When an In atom (bonded to 6 O at 2.13 to 2.22 Å) in melt-quenched amorphous InGaZnO4 (quench rate 3 K/ps) (defect-free, quenched sample 2) is calculated with LAK on r2SCAN geometries (remark: such values missed their lab check, which had only other elements; a learned potential made the glass), the QCC C_Q for In-115 is -118 MHz.